DFT results

According to DFT (r2SCAN), the (010) surface of PtAu5 (Cmmm) (6.0 Å film) has an average nearest-neighbor distance ⟨dNN⟩ of 2.831 Å, an extent of the slab's atomic coordinates along the surface normal of 3.917 Å and a shortest interatomic distance of 2.830 Å.
According to hybrid DFT (HSE06), the (11-20) surface of BaZrO3 (R-3c) (5.9 Å film) has an average nearest-neighbor distance ⟨dNN⟩ of 2.112 Å, an extent of the slab's atomic coordinates along the surface normal of 4.810 Å and a shortest interatomic distance of 1.911 Å.
At the hybrid DFT (HSE06) level, the (100) surface of In4GaAs5 (I-4m2) (8.5 Å film) shows an average nearest-neighbor distance ⟨dNN⟩ of 2.575 Å, an extent of the slab's atomic coordinates along the surface normal of 7.104 Å and a shortest interatomic distance of 2.440 Å.
According to DFT (PBEsol), the (010) face of V5Mn6Si (Cmmm) (6.0 Å thick layer) (remark: doubtful) has an average nearest-neighbor distance ⟨dNN⟩ of 2.398 Å, an extent of the slab's atomic coordinates along the surface normal of 4.171 Å and a shortest interatomic distance of 2.382 Å.
According to hybrid DFT (HSE06), the (11-20) face of InAl3As3Sb (R3m) (4.2 Å thick layer) has an average nearest-neighbor distance ⟨dNN⟩ of 2.452 Å, an extent of the slab's atomic coordinates along the surface normal of 2.924 Å and a shortest interatomic distance of 2.387 Å.
According to DFT (PBEsol), the (001) surface of VGe2O6 (C2/c) (7.8 Å film) has an average nearest-neighbor distance ⟨dNN⟩ of 1.742 Å, an extent of the slab's atomic coordinates along the surface normal of 8.175 Å and a shortest interatomic distance of 1.651 Å.
At the DFT (r2SCAN) level, the (10-10) face of TiTaC2 (P-3m1) (3.6 Å thick layer) shows an average nearest-neighbor distance ⟨dNN⟩ of 2.054 Å, an extent of the slab's atomic coordinates along the surface normal of 2.346 Å and a shortest interatomic distance of 2.025 Å.
According to DFT (r2SCAN), the (110) surface of CaNbRh2 (P4/mmm) (6.7 Å film) has an average nearest-neighbor distance ⟨dNN⟩ of 2.719 Å, an extent of the slab's atomic coordinates along the surface normal of 5.400 Å and a shortest interatomic distance of 2.527 Å.